Computed values

polar orthorhombic hafnia (Pca2$_{1}$, #29), Ta–C defect pair (Ta$_{Hf}$–C$_{O}$), charge 0, spin 1/2, on the O site with 3 Hf at a mean 2.10 Å, about C1 symmetry, nucleus: O with 2 Hf at 2.05 to 2.16 Å and 1 Ta at 2.11 Å, 2.69 Å from the atom with the most spin | r²SCAN on HSE06 geometries (remark: this charge is never the stable one; the electron may be partly the host's own) | quadrupolar coupling constant χ of oxygen-17: 2.12 MHz | N↑ − N↓ in the atom's Voronoi cell: 0.041 electrons
α-aluminum oxide (R$\bar{3}$c, #167), Zn–La defect pair (Zn$_{Al}$–La$_{Al}$), charge 0, spin 1/2, about C1 symmetry, nucleus: O with 4 Al at 1.85 to 1.98 Å, 2.54 Å from the atom with the most spin | r²SCAN on HSE06 geometries | quadrupolar coupling constant χ of oxygen-17: 2.00 MHz | N↑ − N↓ in the atom's Voronoi cell: 0.040 electrons